Computed values

## B1 Ta1 Ti2 [#63]
r2SCAN results
average interband ε₂ between 800 and 2500 nm: 38

## Mo1 Pd4 Pt4 [#139]
r2SCAN results
average interband ε₂ between 800 and 2500 nm: 79